Task: estimate the PBEsol0 result for Cu2CdSiSe2Te2 (space group C2).
Answer: theoretical band gap 2.03 eV